Calculated properties

PBEsol run on double perovskite Ba2CdWO6 (No. 225) finished: isotropic Poisson ratio (VRH) = 0.313, longitudinal sound velocity vl (polycrystalline) = 5.243 km/s, isotropic aggregate VS = 2.734 km/s, θD from elastic constants = 373.7 K
PET-MAD-S 1.6 (machine-learned potential) run on WMoRuCu (Pmm2), at 5 GPa finished: average volume per atom = 13.9 Å3/atom
r²SCAN run on orthorhombic Pt5Al6 (No. 71) finished: length of lattice vector a = 4.208 Å, cell parameter along the b axis = 6.260 Å, cell parameter along the c axis = 12.61 Å, density = 11.37 g cm⁻³, mean nearest-neighbor separation = 2.573 Å
r2SCAN-L run on tetragonal BaCu2Sb2 (No. 129) (remark: doubtful: it includes the strain energy of another functional's geometry) finished: E_f = -0.53 eV per atom
LDA run on hexagonal VReSe2Te2 (No. 187) (remark: doubtful: it includes the strain energy of another functional's geometry) finished: E_f = -0.17 eV per atom
LDA run on cubic TiMo3 (No. 225) finished: density of states N(E) averaged over approximately EF ± 0.2 eV = 0.810 states/eV per atom, avg. Fermi velocity vF = 5.659 10⁵ m/s
PBEsol run on tetragonal Ga2SiSe (No. 122), sheared by +1.5% between the [100] and [001] axes finished: calculated energy gap = 0.90 eV
MACE-MPA-0 (machine-learned potential) run on rhombohedral Nb2PtCo3 (No. 166) finished: E_f = -0.22 eV per atom
LDA run on CS2 (Cmce) (remark: doubtful: it relaxed to a cell whose proportions differ from the given one's by over 8%) finished: average volume per atom = 21.5 Å3/atom
PBEsol run on rhombohedral NiAg2Mn2O6 (No. 146), at p = 6 GPa finished: average volume per atom = 10.7 Å3/atom
PET-OMAD-S (machine-learned potential) run on rhombohedral Ni3Te4 (No. 166), at p = 10 GPa finished: average volume per atom = 18.0 Å3/atom
PBEsol+SOC run on tetragonal HfSnO4 (No. 115), at p = 9 GPa finished: calculated energy gap = 2.10 eV
r²SCAN run on rhombohedral Zr3In2 (No. 166), at p = 2 GPa finished: density of states N(E) averaged over approximately EF ± 0.2 eV = 0.903 states/eV per atom
r²SCAN run on monoclinic Sn2GeMgSe4 (No. 6) (remark: doubtful: it includes the strain energy of another functional's geometry) finished: E_f = -0.58 eV per atom
LDA run on rhombohedral In2CoNiSn2 (No. 160) finished: calculated energy gap = 0.00 eV
r2SCAN+D3(BJ)-ATM run on monoclinic Ca2Ti2SnO8 (No. 12), uniaxially strained by -3% along [001] finished: calculated energy gap = 3.50 eV